Computed values

In3Ga5P7Sb (space group Pm)
functional: LAK
median photon energy of the optical transitions: 4.799 eV

F1 Se1 Y1 (space group P6$_{3}$/mmc)
functional: r2SCANh
theoretical band gap E$_{g}$: 2.8 eV

Cd1 Hg3 Te5 Zn1 (space group R3m)
functional: MACE-MPA-0+D3(BJ) (machine-learned potential)
elastic stiffness constant C$_{44}$: 11.02 GPa
ν$_{VRH}$: 0.356
polycrystalline longitudinal sound velocity: 2.892 km/s
polycrystalline transverse sound velocity: 1.368 km/s
Debye temperature (elastic): 141.6 K

Ca2CdSeO6 (space group Fm-3m)
functional: BEEF-vdW
wavenumber of the lowest-lying optical phonon at the Brillouin zone centre (negative if imaginary): -234.0 cm^-1